First-principles data

crystal & case & theory & remark & mean length of the bonds involved in the stretch [Å] \\
\hline
hydroxylated α-Al2O3(0001) slab bearing 15.3 bridging OH per square nanometer of surface & band of the O-H stretch of weakly hydrogen-bonded OH bonded to two Al (the higher in wavenumber of 2 such; 2 modes per cell) at the reacting site after the step Ru(chd)(CO)3 → Ru(chd)(CO)2* + CO (chd = 1,3-cyclohexadiene), A_cell = 1.4 nm² & rev-vdW-DF2 & the product may have lower forms & 0.968 \\